Computed values

amorphous SiO₂ with a surface F coverage of 4.1 nm⁻², etch step (*O)3SiF + COF2(g) → (*O)2SiF2 + *OCOF (COF2 breaking the Si-O back bond), Si site with initial bond lengths Si-F 1.56 Å and Si-O 1.61, 1.62, 1.64 Å, breaking the 1.64 Å bond, 1.45 nm² cell by r2SCAN+rVV10 (remark: one patch of a glass that a learned potential made; one site of one small amorphous model; the surface is metastable, as it has a lower form) => transition-state shift in the cell's outward dipole moment, referenced to the surface before the step -0.13 e Å, change Δp in the outward component of the cell's electric dipole moment from the starting surface to the final state with products adsorbed -0.03 e Å
Br-covered Si(111) with one adatom bound to each topmost Si, etch step (*Si)3SiBr + H2O(g) → (*Si)3Si(OH) + HBr(g) (H2O replacing Br), in-plane cell area of 1.15 nm² by r2SCAN+rVV10 => transition-state shift in the cell's outward dipole moment, referenced to the surface before the step -0.05 e Å, q_Hirshfeld(reacting Si, TS) 0.15 e, q_Hirshfeld(reacting Br, TS) -0.21 e, q_Hirshfeld(reacting O, TS) -0.17 e, q_Hirshfeld(reacting H, TS) 0.09 e, Δμ per cell along the outward normal (final minus initial surface, any gaseous product removed) 0.02 e Å
GaN(101̄0) with all top-layer Ga and N atoms singly terminated by NH₂ and H, respectively, etch step *Ga + *NH2 + HCl(g) → *Ga-Cl + NH3(g) (HCl turning NH2 into NH3), in-plane cell area of 0.99 nm² by r2SCAN+rVV10 => Δμ per cell along the outward normal (final minus initial surface, any gaseous product removed) -0.21 e Å
bare α-Al2O3(1-102), etch step PF3(g) → F (on 1 Al) + PF2 (on 2 Al and 1 O) (PF3 breaking its P-F bond), 1.22 nm² cell by r2SCAN+rVV10 (remark: the saddle covers only a later part of the step) => transition-state shift in the cell's outward dipole moment, referenced to the surface before the step -0.26 e Å
clean (110) surface of AlAs, reaction InCH3(g) → InCH3* (adsorption of a growth species), simulation cell of area 1.36 nm² by r2SCAN+rVV10 => change in the cell's outward dipole (with the molecule adsorbed, from the slab before adsorption) 0.21 e Å
Ge(111), with one H on each top Ge atom, etch step (*Ge)2Ge(OH)2 + H2O(g) + NH3(g) → (*Ge)Ge(OH)3 + *GeH + NH3(g) (H2O breaking the Ge-Ge back bond, with NH3 as the proton's relay; once the site has reacted with 1 H2O), 1.25 nm² cell by r2SCAN+rVV10 => Δμ per cell along the outward normal (final minus initial surface, any gaseous product removed) 0.06 e Å